Simulation summary

clean (111) surface of rhodium, I atom (bonded to Ti, and to 2 Rh of the surface) of intact adsorbed TiI4, areal coverage of 1.01 per square nanometer by r2SCAN+rVV10 (remark: partly dissociated, with a bond stretched by over 18%; at best metastable, as a reacted form is lower) => bond length I-Ti 2.93 Å, shortest bond length I-Rh (to the surface) 2.68 Å, longest bond length I-Rh (to the surface) 2.75 Å, height above the adsorbate-free surface's top heavy atom 2.4 Å
clean (010) face of orthorhombic NiSi (Pnma, shortest axis b), I atom (bonded to Ti, and to Si of the surface) of intact adsorbed TiI4, areal coverage of 0.89 per square nanometer by r2SCAN+rVV10 (remark: the thin slab distorts; the surface is metastable, as it has a lower form; partly dissociated, with a bond stretched by over 18%; at best metastable, as a reacted form is lower) => bond length I-Ti 2.94 Å, bond length I-Si (to the surface) 2.75 Å, height above the adsorbate-free surface's top heavy atom 2.3 Å
Si(100)-(2×1), with one Cl on each dimer atom, I atom (in I3Ti; bonded to Ti; one of 3 alike) of reacted TiI4 (split into ClI3Ti (with Cl from the slab, with no bond to the surface) and I (on Si)), coverage 0.85 per nm² by r2SCAN+rVV10 (remark: other products may be lower) => bond length I-Ti 2.54 Å, height above the adsorbate-free surface's top heavy atom 6.4 Å